DFT results

HSE06+D3(BJ) gives S<sub>Pt</sub><sup>×</sup> (next to 6 Se) in SnPt<sub>2</sub>S<sub>2</sub>Se<sub>4</sub> (P3m1, #156) (supercell of 36 atoms) a theoretical widest band gap in the vicinity of the Fermi level of 0.310 eV and a theoretical occupied-unoccupied gap of 0.310 eV.
SevenNet-l3i5 (machine-learned potential) predicts that Hg<sub>Ag</sub> in Ca<sub>5</sub>Ag<sub>2</sub>Cd (Fmmm, #69) (substitution level 1/8) has a ΔE<sub>sub</sub> of -0.35 eV.